First-principles data

compound, symmetry, system, method, remark, result
monoclinic hafnium(IV) oxide, -, "vacancy-lutetium pair (v_O–Lu_Hf), on the O site with 3 Hf neighbours at a mean 2.08 Å, net spin 0 μB at charge +1 and 1 μB at charge 0, in a metastable form at charge 0", DD-r2SCAN, the host also self-traps holes; such values missed their lab check, "vertical transition energy for radiative hole capture, initial charge state 0 3.03 eV; E_abs for hole photoemission to the valence band from q = +1 (vertical) 5.75 eV"
α-aluminum(III) oxide, No. 167, "silicon-hafnium pair (Si_Al–Hf_Al), in its lowest form at each charge", HSE06, not checked against measurements, "ΔE_f (q = 0) at a hydrostatic volume change ΔV/V_0 = -1.5% 406 meV; ΔE_f (q = 0) at a hydrostatic volume change ΔV/V_0 = +1.5% -396 meV; strain-induced shift in formation energy under -2% in-plane biaxial strain on (001), charge state q = 0 957 meV; strain-induced shift in formation energy under +2% in-plane biaxial strain on (001), charge state q = 0 -919 meV; change in defect formation energy at -1% strain under uniaxial stress along [100] for charge state 0, most favorable orientation 164 meV; change in defect formation energy at +1% strain under uniaxial stress along [100] for charge state 0, most favorable orientation -164 meV"
the aqueous oxidation of the Si-Si bond of Si(SiH3)2F-SiH3 (a cluster model of silicon) by ClO⁻, -, "3 further explicit waters, etchant at 1 mol/L, an alternative to the lowest path found, multistep oxidation", PBE0-D3(BJ)/SMD//B3LYP-D4, "this method missed its lab check; rough, as a constrained structure stands in for a saddle; only the oxidant's O transfer was searched, and its Cl transfer may be much faster", "effective activation Gibbs energy at 25 °C (maximum rise above the lowest preceding minimum, reactants included) 45.1 kJ/mol"
clean Co(0001), -, "Co atom (in C11H10Co2O5; bonded to 5 C, and to 2 Co of the surface) of the adsorbed product of the step CCTBA → CO* + C11H10Co2O5* (CCTBA dissociates at its Co-C bond), coverage 1.19 per nm²", r2SCAN+rVV10, the product may have lower forms, min. Co-C bond distance 1.76 angstrom; length of the longest cobalt–carbon bond 2.20 angstrom; shortest bond length Co-Co (to the surface) 2.47 Å; longest bond length Co-Co (to the surface) 2.48 Å; z − z(top heavy atom of the adsorbate-free surface) 2.2 angstrom
"indium zinc oxide (amorphous, 2 In per 1 Zn)", -, "In atom (neighbours O at 2.09, 2.13 and 2.15 Å; H at 2.02 Å; nearest metal Zn at 2.96 Å; 1.73 Å from the defect) with the most spin in its sphere at an O vacancy with one H 2.7 Å away (charge 0; as H on metal; the missing O was bonded to 3 In; the metals nearest to the vacant site are In at 1.7 Å, Zn at 2.4 Å, In at 2.5 Å, Zn at 2.5 Å and Zn at 3.2 Å)", r2SCAN, not checked against measurements; a learned potential made the glass; the structure isn't a minimum in HSE06; it may ionize in a larger cell; this method's Ga and In couplings were 30 to 70% too small in two measured radicals; the isotropic part lacks core polarization; this form is never the stable one in HSE06, ¹¹⁵In Fermi contact hyperfine coupling 3365 MHz; ¹¹⁵In A-tensor principal value (smallest by absolute value) 3254 MHz; ¹¹⁵In A-tensor principal value (middle by absolute value) 3262 MHz; principal hyperfine parameter A_ii of ¹¹⁵In (largest in magnitude) 3579 MHz
hafnium disilicide (HfSi2), No. 63, "C49 structure, axes c < a < b, in shear on (100) along [001], other stresses relaxed", r2SCAN, past the first instability in r2SCAN, stored elastic energy under 14% shear deformation 116.1 meV/atom; stored elastic energy under 17.5% shear deformation 171.3 meV/atom; stored elastic energy under 21% shear deformation 230.0 meV/atom; stored elastic energy under 24.5% shear deformation 289.7 meV/atom; stored elastic energy under 28% shear deformation 347.1 meV/atom
vapor-phase ligand metathesis of NbI5 with SiH2Cl2 giving NbHI4 and SiHCl2I, -, -, ωB97M-V//ωB97X-D3(BJ), -, Eckart tunnelling correction κ for the highest-energy TS at 100 °C 1; Eckart tunnelling correction κ for the highest-energy TS at 200 °C 1; Eckart tunnelling correction κ for the highest-energy TS at 300 °C 1; Eckart tunnelling correction κ for the highest-energy TS at 400 °C 1
gaseous AlCl(NMe2), -, name: chloro(dimethylamido)aluminium, binary-encounter-Bethe (BEB) theory on G0W0 levels//ωB97X-D3(BJ), not checked against measurements, total electron-impact ionization cross section Q_ion(70 eV) 15.2 Å²; total electron-impact ionization cross section Q_ion(100 eV) 14.5 Å²; total electron-impact ionization cross section Q_ion(200 eV) 11.1 Å²; total electron-impact ionization cross section Q_ion(500 eV) 6.38 Å²; total electron-impact ionization cross section Q_ion(1000 eV) 3.82 Å²
InGaZnO4 (amorphous), -, "reaction Ga-O + HBr → Ga-Br + H-O of one molecule with one Ga-O bond, at one 1.84 Å bond picked as typical, with the attacked Ga bonded to 4 O, and the leaving O to 2 Ga and 1 Zn at angles of 118° and 122° to the bond", rev-vdW-DF2 on r2SCAN+rVV10 geometries, the same calculation in r2SCAN+rVV10 missed its lab check on reaction energies; a learned potential made the glass; other bonds change too; the search is unsure in glasses with a metal; the molecule falls apart with no barrier; the attacked bond doesn't fully break; includes a lasting rearrangement of the glass, reaction energy relative to the gas-phase molecule and the pristine glass (negative = exothermic) 2.21 eV
RuTi, No. 221, rhenium substituting for titanium (Re_Ti), optB86b-vdW on r2SCAN geometries, not checked against measurements; may not be converged with the cell's size, "Re impurity formation energy, referenced to bulk Re and bulk Ti 2.40 eV"
ordered Hf0.5Zr0.5O2, No. 2, "platinum substituting for zirconium (Pt_Zr), an ordered alloy", r2SCAN with HSE06 band edges, "spin-orbit coupling matters here, and is left out; less sure for a partly filled d or f shell; a lower state may be missing; the carriers may be the host's own; a charge may not be stable; the host's gap may be too narrow", (+1/+2) CTL above the VBM 0.34 eV; (+1/+2) CTL below the CBM 5.04 eV
otherwise unpassivated InAs(110) surface, -, "reaction CH3* + H* → CH4(g) (recombinative desorption) at two top atoms that face each other across a trough (In-CH3 and As-H), 1.57 nm² cell", r2SCAN+rVV10, -, ΔE_ZPE of activation -0.05 eV; zero-point energy correction to the reaction energy to the separated products 0.06 eV
decomposition of SiF3CH3* into SiF2CH3* and F* over the Mo/Si-terminated (110) facet of MoSi2 in its tetragonal phase, -, -, rev-vdW-DF2, this method missed its lab check; DFT didn't follow the whole path, reaction barrier measured from the adsorbed reactant 0.65 eV; TS energy vs. gas-phase reactant 0.25 eV
IrSi, Pnma, interstitial Ru, optB86b-vdW on r2SCAN geometries, not checked against measurements, E_sol(Ru) vs. bulk Ru 2.07 eV
bixbyite In2O3, Ia-3, "Cr on In's site, charge +2, spin 1/2, on the In site with 6 O at a mean 2.19 Å, about C2 symmetry, nucleus: O with 1 Cr at 1.82 Å and 3 In at 2.32 to 2.36 Å, 1.82 Å from the atom with the most spin, mean of 2 alike", r2SCAN on HSE06 geometries, in a test radical the isotropic part was over 25% off the all-electron value, Fermi contact hyperfine coupling a_iso of ¹⁷O -3.03 MHz; anisotropic ¹⁷O hyperfine coupling constant b (A∥ = a + 2b) -8.33 MHz
bixbyite Y2O3(111) hydroxylated to 3.1 bridging OH groups per nm², -, "band of the bend of OH bonded to three Y (the lower in wavenumber of 2 such; one mode per cell) at the reacting site after the step O-H* + MoO2Cl2 → O-MoO2Cl* + HCl, 1.9 nm² cell", PBEsol, such values missed their lab check in r2SCAN+rVV10; the product may have lower forms, harmonic frequency ω 470 cm^-1